A film with its surfaces parallel to the (001) planes of FeZr2Sc (about 8 Å thick, orientation given in the ordered crystal's axes, with manganese in place of the outermost iron) was studied in PBEsol, where its vacuum work function equals 3.68 eV.
Within PBEsol, a film with its surfaces parallel to the (100) planes of ZrYGe (about 8 Å thick, orientation given in the ordered crystal's axes, with terbium in place of the outermost yttrium) is found to have a vacuum work function of 3.38 eV.
Within r2SCAN, the (11-20) surface of YScPd4Sn2 (R-3m) (4.6 Å film) is found to have a vacuum work function of 3.50 eV.
Within TM, the (111) surface of ZrCd3 (Pm-3m) (12.5 Å film) is found to have a vacuum work function of 3.74 eV.